Compound & Symmetry & System & Functional & Remark & Result \\
\hline
orthorhombic hafnium silicate & Cmmm & [010], [100] shear strain component = +3% & SCAN & - & reciprocal of the direction-averaged inverse hole effective mass 1.711 m_0; E$_{strained}$ − E$_{unstrained}$ 2.192 meV atom⁻¹; τ 2.338 GPa \\
monoclinic Cd1 Ge1 H2 O4 & Pm & -1% (001) biaxial strain & PBEsol & - & reciprocal of the direction-averaged inverse hole effective mass 1.490 m_0 \\
cubic antiperovskite trisodium oxybromide & - & - & r²SCAN & - & reciprocal of the direction-averaged inverse hole effective mass 1.672 m_0 \\
SnBr4 & P21/c & - & rev-vdW-DF2 & doubtful & reciprocal of the direction-averaged inverse hole effective mass 1.257 m_0 \\
gahnite (zinc aluminate) & - & -1.2% (001) biaxial strain & r²SCAN & doubtful & reciprocal of the direction-averaged inverse hole effective mass 0.949 m_0 \\
ScNbO4 & P-4m2 & - & PBEsol & - & reciprocal of the direction-averaged inverse hole effective mass 1.263 m_0 \\
Na3F2Cl & C2/m & - & r²SCAN & doubtful & reciprocal of the direction-averaged inverse hole effective mass 4.691 m_0 \\
orthorhombic Ca1 Hf2 O6 Sn1 & Amm2 & - & PBEsol & - & reciprocal of the direction-averaged inverse hole effective mass 0.700 m_0 \\